non-crystalline Si₃N₄ with 4.3 surface NH₂ and 4.3 surface NH per square nanometer, reaction N-[C4H8O]* + Hf(MeCp)2Me(OMe) → N-Hf(MeCp)2(OMe)* + [C4H8O]Me* (Hf(MeCp)2Me(OMe) = methoxo(methyl)bis(methylcyclopentadienyl)hafnium) at a full inhibitor layer of butanal (bound by butanal → C4H8O*; 0.9 per nm²), in-plane cell area 1.16 nm², pressure of the gas 10 Pa | transition-state theory on HSE06-D3(BJ)//r²SCAN+rVV10 (remark: not checked against measurements; a structure isn't fully relaxed; from a constrained structure, not a true saddle; its edge-sharing tetrahedra may be unusually reactive; one patch of a glass that a learned potential made; the final products' energy is unknown; the slab has a lower form; with estimated vibrations) | log10 of the net rate per site in s⁻¹, ignoring competing reactions (150 °C): -45.9 | log10 of the net rate per site in s⁻¹, ignoring competing reactions (250 °C): -38.0 | log10 of the net rate per site in s⁻¹, ignoring competing reactions (350 °C): -32.6
Cu(111) (clean surface), reaction C2H3O2* + H2 → AcOH + H* at a full inhibitor layer of acetic acid (bound by AcOH → C2H3O2* + ½ H2; 6.7 per nm²), in-plane cell area 1.48 nm², pressure of the gas 10 Pa | transition-state theory on r²SCAN+rVV10 (remark: this method missed its lab check on layers' densities and losses; a higher saddle may lie on the way; other bonds change too) | log10 of the net rate per site in s⁻¹, ignoring competing reactions (150 °C): -6.0 | log10 of the net rate per site in s⁻¹, ignoring competing reactions (250 °C): -4.4 | log10 of the net rate per site in s⁻¹, ignoring competing reactions (350 °C): -3.3 | log10 of the net rate per site in s⁻¹, ignoring competing reactions (450 °C): -2.4